First-principles data

bare buckled-dimer Si(100)-p(2×2) + Br (1.7 nm⁻²), recoil ejection of Br from the surface, T = 0 K, cell area A = 1.18 nm², E_recoil = 4.976 eV, outward and ⊥ surface, outermost Br bound to 1 surface Si, single trajectory | r²SCAN molecular dynamics | rise in potential energy 16 fs into the simulation 0.78 eV | rise in potential energy 34.28 fs into the simulation 1.78 eV | rise in potential energy 52.32 fs into the simulation 2.61 eV | rise in potential energy 80.14 fs into the simulation 3.45 eV | rise in potential energy 111.94 fs into the simulation 3.81 eV | rise in potential energy 147.71 fs into the simulation 3.97 eV